Computed values

compound & space group & functional & V/N [Å3/atom] \\
\hline
Ba8Cu3Ag3Zn2 & P1 & DFT-r2SCAN & 35.3 \\